DFT results

formula  space group  system  functional  remark  result
C12H16Cl4N2O6Pt  P-1  under 2 GPa pressure  HISS  doubtful  hole mass (harmonic mean over directions) 3.155 m_e
Ti2MnIr2CoAl2  P-4m2  -  AM05  -  volume 13 Å³/atom
LiAgCrO4  I-4  [001] axis strained uniaxially by +2.4%  PET-OMAD-S (machine-learned potential)  -  volume 14 Å³/atom
MnFe4Co4Ni  P4mm  -  PBEsol+DMFT  -  largest lasting moment of a d shell in the paramagnet 1.757 μB; largest instantaneous moment of a d shell 2.395 μB
MnFe3  Pmma  [100] axis strained uniaxially by +4.5%  r2SCAN meta-GGA  -  net magnetic moment 2.9 μB/atom
CoCu4In7  Cmm2  -  MACE-MPA-0 (machine-learned potential)  -  shear modulus (Hill average) 16.11 GPa; Young's modulus (Hill average) 44.44 GPa; Poisson's ratio (Hill average) 0.380; longitudinal speed of sound in a polycrystal 3.212 km/s; transverse speed of sound in a polycrystal 1.415 km/s; elastic Debye temperature 177.6 K
PtCu5  P2/m  -  EAM (force field)  -  shear modulus (Hill average) 52.92 GPa; Young's modulus (Hill average) 141.0 GPa; Poisson's ratio (Hill average) 0.332; longitudinal speed of sound in a polycrystal 4.182 km/s; transverse speed of sound in a polycrystal 2.096 km/s; elastic Debye temperature 307.6 K
Cu4Ag3In3Sn2  R3m  -  DFT-LDA  doubtful: it includes the strain energy of another functional's geometry  formation energy 0.1 eV/atom
ScPt2Cu  P4/mmm  keeping the ScPt2Hg lattice  DFT (PBEsol)  -  density of states within about 0.2 eV of the Fermi level 0.205 states/eV per atom; mean Fermi velocity 5.306 10⁵ m/s
C17H15AsO4  P1  -  HSE06+D3(BJ)  doubtful: it includes the strain energy of another functional's geometry  formation energy -0.1 eV/atom
C10H34N4Rb2O22P4  P-1  -  rVV10  -  lowest optical phonon at the zone centre (negative if imaginary) 33.24 cm⁻¹
Ca3La6BC2Ge3  C2/m  -  r2SCAN meta-GGA  -  volume 27 Å³/atom
KCu4S3  P4/mmm  -1% biaxial strain in the (001) plane  MACE-MPA-0 (machine-learned potential)  -  volume 18 Å³/atom
CrHfCN  P2_1/c  -  r2SCAN meta-GGA  -  volume 11 Å³/atom
Co7In  Fm-3m  -  MACE-MPA-0 (machine-learned potential)  without LO-TO splitting  highest zone-center phonon frequency 296 cm-1
ordered Al0.25In0.5Ga0.25P0.75Sb0.25  Pm  +1.6% (001) biaxial strain, out-of-plane dimension fixed  DFT (PBEsol)  -  energy relative to the unstrained cell 6.071 meV/atom; mean in-plane stress, positive in tension 2.421 GPa